DFT results

formula  case  functional  remark  E_pot − E_pot(slab at rest, projectile at ∞) [eV]
bare Cu(111) surface  one impact of a neutral 50 eV Ar atom, incident angle 30° (0° = normal), undeflected path 0.53 Å from one Cu and 1.92 Å from a second, both in the topmost layer, sample at 0 K, frame with the highest force on the projectile  r2SCAN  not checked against measurements; one trajectory, not a mean  28.42
bare W(100)  one impact of a neutral 25 eV He atom, incident along the normal, on a line that passes 1.63 Å from W at the top and 1.06 Å from W 1.5 Å below the top, slab at 0 K, at the moment of the greatest force on the projectile  r2SCAN  not checked against measurements; one trajectory, not a mean  22.36
initially clean Si(100)-p(2×2) buckled-dimer surface with F at a coverage of 13.5 × 10¹⁴ cm⁻²  one impact of a neutral 50 eV Ar atom, incident at 30° from the normal, on a line that passes 1.53 Å from F 1.0 Å above the top and 1.74 Å from F 0.9 Å above the top, slab at 0 K, at the moment of the greatest force on the projectile  r2SCAN+rVV10 on r2SCAN geometries  not checked against measurements; one trajectory, not a mean  17.80
rearranged form of bare β-Si3N4(0001)  one impact of a neutral 50 eV Ar atom, incident at 75° from the normal, on a line that passes 0.98 Å from N at the top and 1.38 Å from Si 0.6 Å below the top, slab at 0 K, at the moment of the greatest force on the projectile  RPBE on r2SCAN geometries  not checked against measurements; one trajectory, not a mean  8.93
bare Mo(110) surface  one impact of a neutral 25 eV Ne atom, normal incidence, impact parameter 0.87 Å to a topmost Mo and 0.84 Å to a second Mo 2.1 Å below the top, T = 0 K, at maximum force on the projectile  RPBE on r2SCAN geometries  not checked against measurements; one trajectory, not a mean  16.45
GaN(0001) covered with ¾ Cl per top-layer Ga  one impact of a neutral 35 eV Ar atom, incidence angle 0° from the normal, aiming point displaced 0.1 Å from the centre of the widest gap between the outermost atoms, closest approach of the incident line 0.89 Å to Ga 0.1 Å down and 0.96 Å to N 0.7 Å down from the top, substrate temperature 0 K, at the moment of largest force on the projectile  RPBE on r2SCAN geometries  not checked against measurements; one trajectory, not a mean  17.11
4H-SiC(0001), with one H on each top Si atom  one impact of a neutral 25 eV Ar atom, incident along the normal, aimed at a point 0.1 Å from the highest Si atom, on a line that passes 0.10 Å from H 1.5 Å above the top and 0.10 Å from Si at the top, slab at 0 K, at the moment of the greatest force on the projectile  RPBE on r2SCAN geometries  not checked against measurements; one trajectory, not a mean  8.31
unhydroxylated α-quartz SiO2(0001) terminated by siloxane bridges  one impact of a neutral 25 eV Ar atom, incident along the normal, aimed at a point 0.1 Å from the highest Si atom, on a line that passes 1.57 Å from O at the top and 1.51 Å from O 0.1 Å below the top, slab at 0 K, at the moment of the greatest force on the projectile  PBEsol on r2SCAN geometries  not checked against measurements; one trajectory, not a mean  15.17